DFT results

rhombohedral Au6Ba2PdSi (R-3m), (10-10) face, 7.6 Å film; r2SCAN meta-GGA; surface energy γ 0.73 J m-2
triclinic CsS2SeTi (P-1), (110) face, 3.4 Å film; GGA-PBEsol; average nearest-neighbor distance 2.479 Å; vertical distance between the film's topmost and bottommost nuclei 2.338 Å; closest atom–atom distance 2.167 Å
orthorhombic BaLu2NiO5 (Immm); v2-sregTM; net magnetic moment μ 0.22 μB per atom
hexagonal In2Rh (P-62m); GGA-PBEsol; elastic modulus C33 112.8 GPa; elastic modulus C44 56.38 GPa; ν (Hill average) 0.359; longitudinal sound velocity vl (polycrystalline) 4.067 km s⁻¹; S-wave velocity of the polycrystalline material 1.907 km s⁻¹; elastic Debye temperature θD 240.6 K